DFT results

When a C atom (in C4H10Al; bonded to 2 H, C and Al; one of 2 alike) of reacted AlEt3 (split into C4H10Al (on O) and C2H5 (on Si)) on amorphous SiO2 surface at a coverage of 4.1 Si-CH3 groups per nm² (adsorbed at an areal density of 0.69/nm²) is calculated with r2SCAN+rVV10 (remark: one small patch, and a learned potential made the glass; other products may be lower), the C-H bond length (min) is 1.09 angstrom, the largest bonded C–H distance is 1.10 angstrom, the C–C bond length is 1.54 angstrom, the C–Al bond length is 1.96 angstrom and the height along the surface normal, measured from the adsorbate-free slab's topmost heavy atom is 1.9 angstrom.
When a C atom (bonded to 2 H, N and C; C-N 1.47 Å, C-C 1.52 Å; one of 3 alike) of intact adsorbed Hf(NEtMe)4 on adsorbate-free Ru(0001) (adsorbed at an areal density of 0.63/nm²) is calculated with r2SCAN+rVV10, the C-H bond length (min) is 1.08 angstrom, the largest bonded C–H distance is 1.13 angstrom and the height along the surface normal, measured from the adsorbate-free slab's topmost heavy atom is 2.6 angstrom.